DFT results

La6PtSe5 (C2/m); r²SCAN+rVV10; modulus of rigidity (G) 33.8 GPa; Young's modulus 87.6 GPa; lateral contraction ratio ν 0.30; density ρ 6.98 g/cc; hydrostatic bulk modulus 71.4 GPa; universal anisotropy 0.93
orthorhombic In4Ir2Y5 (Pbam, no. 55); r2SCAN meta-GGA; elastic tensor component C44 43.9 GPa; elastic tensor component C55 53.9 GPa; elastic tensor component C66 40.1 GPa
tetragonal Ni4MnY2Ge3 (P-4m2, no. 115); r2SCAN meta-GGA; yttrium 4d occupation number per atom 2.2; barycentre of the filled part of the Y 4d band referenced to the Fermi energy -2.59 eV; manganese 3d occupation number per atom 5.6; barycentre of the filled part of the Mn 3d band referenced to the Fermi energy -3.02 eV; nickel 3d occupation number per atom 8.9; barycentre of the filled part of the Ni 3d band referenced to the Fermi energy -2.12 eV
Ba3Pd9SbP2 (P-3m1); r2SCAN meta-GGA; barium 5p occupation number per atom 6.0; barycentre of the filled part of the Ba 5p band referenced to the Fermi energy -13.42 eV; palladium 4d occupation number per atom 9.5; barycentre of the filled part of the Pd 4d band referenced to the Fermi energy -2.71 eV; antimony 5s occupation number per atom 1.5; barycentre of the filled part of the Sb 5s band referenced to the Fermi energy -10.28 eV
Sr2Pd6As3 (P-62m); r2SCAN meta-GGA; modulus of rigidity (G) 38.6 GPa; Young's modulus 103 GPa; lateral contraction ratio ν 0.33; density ρ 8.06 g/cc; hydrostatic bulk modulus 99.6 GPa; universal anisotropy 0.02
monoclinic ZnY6Se5 (C2/m, no. 12); r2SCAN meta-GGA; intensity reflection coefficient at 450 nm 28 %; intensity reflection coefficient at 550 nm 35 %; intensity reflection coefficient at 633 nm 39 %; intensity reflection coefficient at 650 nm 40 %
Sr4Au5Ge3 (Cm); r2SCAN meta-GGA; Drude plasma energy ħΩ_p 2.17 eV; RMS Fermi velocity 4.08 ×10⁵ m/s; figure of merit ρ0λ 49.8 ×10⁻¹⁶ Ω m²; smallest intraband plasma frequency 1.15 eV; maximum Drude plasma frequency 3.02 eV; ρ × λ (best axis) 28.9 ×10⁻¹⁶ Ω m²
monoclinic Ca6TeSe5 (C2/m, no. 12); r²SCAN+rVV10; tellurium 5s occupation number per atom 1.8; occupied Te 5s band center relative to the valence band maximum -9.84 eV; tellurium 5p occupation number per atom 5.4; occupied Te 5p band center relative to the valence band maximum -1.29 eV; selenium 4p occupation number per atom 5.4; occupied Se 4p band center relative to the valence band maximum -1.72 eV
rhombohedral PdIr2Ni (R-3m, no. 166); r2SCAN meta-GGA; intensity reflection coefficient at 450 nm 69 %; intensity reflection coefficient at 550 nm 73 %; intensity reflection coefficient at 633 nm 78 %; intensity reflection coefficient at 650 nm 78 %
rhombohedral PuScLi2O6 (R3, no. 146); r2SCAN meta-GGA; enthalpy of formation -2.7 eV atom⁻¹
orthorhombic Nb5Ti5As6 (Amm2, no. 38); r2SCAN meta-GGA; average Bader volume of Ti 10.6 Å^3; average Bader volume of Nb 16.5 Å^3; average Bader volume of As 20.3 Å^3
monoclinic AgTeO4 (C2/c, no. 15); r2SCAN meta-GGA; Te–O nearest-neighbor distance 1.87 Å; Ag–O nearest-neighbor distance 2.06 Å
rhombohedral VIn2ScO6 (R3, no. 146); r²SCAN+U; Pugh ratio (K/G) 3.43; speed of sound (longitudinal) 6.63 km s⁻¹; shear wave velocity 3.04 km s⁻¹; average acoustic velocity 3.43 km s⁻¹; characteristic Debye temperature Θ 448 K; minimum lattice contribution to the thermal conductivity 1.4 W/(m·K)
tetragonal BeFr3H5 (I4/mcm, no. 140); r²SCAN shifted to the HSE06 gap; direct-transition absorption onset at α = 1 × 10⁴ cm⁻¹ 3.45 eV; calculated E_onset − Eg 0.09 eV; direct-transition absorption onset at α = 10 × 10⁴ cm⁻¹ 4.87 eV; α_dir(589 nm) 0.00 per μm; maximum theoretical PV efficiency for a 0.5-micrometer-thick absorber (direct absorption only) 1.3 %
tetragonal In2Ir4BaGe4 (I-42m, no. 121); r2SCAN meta-GGA; electron eff. mass (ab plane) 0.59 m_e; me* along c 5.8 m_e
tetragonal Sn8Au5Pd (I-4, no. 82); r2SCAN meta-GGA; enthalpy of formation 0.0 eV atom⁻¹
monoclinic Bi2Ba2O5 (P21/c, no. 14); r2SCAN meta-GGA; energy offset between the first and second valence bands 0.03 eV
Nb2Ir2GaBi (I-42d); r2SCAN meta-GGA; ΔE_hull 30 meV/atom; crystal binding energy relative to isolated atoms 5.86 eV atom⁻¹; density ρ 12.02 g/cc; ΔEf with SOC -0.453 eV atom⁻¹
monoclinic NiNb2Se2S4 (C2/m, no. 12); r²SCAN+rVV10; electric field gradient (EFG) Vzz at nickel nuclei -8.45 ×10²¹ V/m²; Ni quadrupolar asymmetry parameter ηQ 0.24; Ni NQCC (absolute value) 33.1 MHz; Ni NQR frequency ν_NQR (highest line) 16.7 MHz; electric field gradient (EFG) Vzz at niobium nuclei 4.11 ×10²¹ V/m²; Nb quadrupolar asymmetry parameter ηQ 0.93
tetragonal GaInCa2 (P4/mmm, no. 123); r2SCAN meta-GGA; 400–700 nm absorption cross section per volume of a sphere in water in the small-particle limit 25 μm²/μm³; 700–1350 nm absorption cross section per volume of a sphere in water in the small-particle limit 5.6 μm²/μm³
monoclinic CaSb2H2F14 (P21/c, no. 14); r2SCAN meta-GGA; electron effective mass m* 0.97 m_e
monoclinic InLa3O3 (C2/m, no. 12); r2SCAN meta-GGA; real part of the relative permittivity at 633 nm 0.95; absorptive part ε2 of the complex permittivity for 633 nm light 9.3
cubic CdCo3N (Pm-3m, no. 221); r2SCAN meta-GGA; average partial charge on cobalt by Bader partitioning 0.40 e; average partial charge on cadmium by Bader partitioning 0.17 e; average partial charge on nitrogen by Bader partitioning -1.38 e
orthorhombic Sn3Mg5 (Cmmm, no. 65); r2SCAN meta-GGA; enthalpy of formation -0.1 eV atom⁻¹